* ScRhCu₂ [P4/mmm]: r²SCAN shear elastic modulus 63.5 GPa, modulus of elasticity in tension 167 GPa, Poisson ratio (ν) 0.32, crystallographic density Dx 8.19 g cm⁻³, hydrostatic bulk modulus 151 GPa, elastic anisotropy (universal index) 0.49